First-principles data

Compound & Symmetry & System & Theory & Remark & Result \\
\hline
zinc-blende gallium arsenide & - & Zn$_{\mathrm{Ga}}$-Li$_{\mathrm{i}}$, q = 0 & r2SCAN & - & average net Bader charge of 2 gallium atoms at a distance of 5.9 Å from the defect centre 0.68 e \\
molybdenum monocarbide & P$\bar{6}$m2 & Ga$_{\mathrm{i}}$ center & r2SCAN & - & q$_{Bader}$(Ga) 0.44 e; atomic magnetic moment of gallium 0 μB; relaxation volume 16.2 Å³; nearest Ga–C separation 1.87 Å; nearest Ga–Mo separation 2.34 Å \\
an extra Ga atom in amorphous NbN & - & relaxed from the largest voids, mean over sites & r2SCAN & a learned potential made the glass & electrons lost by Ga at the lowest-barrier hop's transition state (Bader analysis) 0.38 e; volume of the Bader basin of Ga at the easiest hop's saddle 14.5 Å³; Ga magmom at the transition state of the easiest hop 0 μB; shortest interatomic distance to Ga at the saddle point of the minimum-barrier jump 2.00 Å \\
TiTaN$_{2}$ & I4$_{1}$/amd & migration of the Ga interstitial, alloy with an ordered atomic arrangement & r2SCAN & - & Bader charge on Ga in the most stable configuration -0.57 e; m_Ga, lowest-energy state 0 μB; ground-state relaxation volume 24.9 Å³; minimum Ga-N distance in the ground state 1.81 Å \\